First-principles data

HfMn3Fe3Si4Ge2 (P1) | LDA (remark: not the ground state; doubtful: it includes the strain energy of another functional's geometry) | E_f -0.50 eV atom⁻¹
Ag2PdO2 (Immm) | MACE-MPA-0 (machine-learned potential) (remark: doubtful: it relaxed to a cell whose proportions differ from the given one's by over 8%) | E_f -0.31 eV atom⁻¹
calcite-type CdCO3 | MACE-MPA-0 (machine-learned potential) | E_f -1.52 eV atom⁻¹; vs experiment: formation enthalpy -750.6 kJ/mol (otavite, 298 K)
ZnNiCr4Se8 (F-43m) | PET-OMat-S (machine-learned potential) | E_f -0.52 eV atom⁻¹
Ta3MoO6 (R3) | PBEsol | E_f -2.10 eV atom⁻¹
Bi2As2SeTe5 (P2/m) | PET-OMAD-S+D3(BJ) (machine-learned potential) | E_f -0.12 eV atom⁻¹
MnFeNi (P3m1) | PBE (remark: doubtful: it includes the strain energy of another functional's geometry) | E_f 0.09 eV atom⁻¹
ScGaO3 (R3c) | PBE | E_f -2.64 eV atom⁻¹
Al3P2As (Imm2) | PET-OMat-S (machine-learned potential) | E_f -0.58 eV atom⁻¹
Sn4P3 (R-3m) | PBE+D3 | E_f -0.03 eV atom⁻¹
InGa2Al3N6 (P31m) | r2SCAN | E_f -1.01 eV atom⁻¹
KTiSn2O6 (Amm2) | r2SCAN (remark: doubtful: it includes the strain energy of another functional's geometry) | E_f -1.99 eV atom⁻¹
Ti3IrSi4 (Pm) | vdW-DF (remark: doubtful: it includes the strain energy of another functional's geometry) | E_f -0.45 eV atom⁻¹
PdIr3Co6 (Pm) | RPBE (remark: doubtful: it includes the strain energy of another functional's geometry) | E_f 0.12 eV atom⁻¹
Sc2Ge2S5 (P-3m1), ultrathin sheet, 1L | rev-vdW-DF2 | E_f -1.24 eV atom⁻¹
K4PbI6 (Pbam) | PBE (remark: doubtful: it includes the strain energy of another functional's geometry) | E_f -1.35 eV atom⁻¹